Compound; Symmetry; Functional; Result
RhIrZnIn; F-43m; r2SCAN; "average Bader charge of Rh -0.47 e; average Bader charge of Ir -0.92 e; average Bader charge of Zn 0.55 e; average Bader charge of In 0.84 e"
Ga3InSe4; #186; r²SCAN+rVV10; "Pugh ratio (K/G) 1.66; longitudinal sound velocity 3.27 km/s; transverse wave speed c_T 1.89 km/s; average acoustic velocity 2.10 km/s; T_Debye 212 K; theoretical minimum κ_L 0.45 W/m-K"
C24H20Br2N2O4; #2; r²SCAN+rVV10; "C44 7.1 GPa; C55 10.7 GPa; C66 6.5 GPa; C14 -0.4 GPa; C15 2.7 GPa; C16 -0.4 GPa"
Al2Ir2CoFeV2; #115; r2SCAN; cell volume per atom 13.0 Å³/atom
GeSbSe; #52; r²SCAN+rVV10; "modulus of rigidity 12.0 GPa; elastic modulus (E) 30.9 GPa; Poisson's ratio 0.29; density 5.10 g cm⁻³; bulk modulus under hydrostatic loading 20.0 GPa; universal elastic anisotropy index 3.0"
Zn2Pt2ScLa; #164; r2SCAN; "avg. Bader vol. (La) 22.3 Å^3; avg. Bader vol. (Sc) 10.7 Å^3; avg. Bader vol. (Pt) 27.2 Å^3; avg. Bader vol. (Zn) 15.3 Å^3"
Lu2RaF8; #12; r2SCAN; C46 -7.8 GPa
HfAgTmS4; #74; r2SCAN; cell volume per atom 23.0 Å³/atom
C9H7NO; #14; r²SCAN+rVV10; "N 2p orbital occupancy per atom 3.6; VBM-referenced center of mass of the occupied N 2p partial DOS -4.14 eV"
Cr4GdRb5O16; #10; r2SCAN; "b-axis electron effective mass 3.3 m_e; effective mass of electrons at an angle of 10° to the crystallographic a axis 8.8 m_e; effective electron mass at 10° to the ab-plane normal 26 m_e"
Ba2CaBiO5; Cmc21; r2SCAN; "Bi NQCC (absolute value) 202 MHz; highest NQR transition frequency for Bi 32.6 MHz"
AgCuRh2Sc4; #166; r2SCAN; "reflectance dip wavelength 480 nm; reflectivity at the dip 30 %"